Within MEAM (force field), a (0001)-oriented MnFe2 surface in P-3m1 (4.9 Å thick layer) is found to have a surface energy of 2.03 J/m².

a (100)-oriented monoclinic gallium oxide surface (11.9 Å thick layer) was studied in CHGNet 0.3.0 (machine-learned potential), where its surface energy equals 0.26 J/m².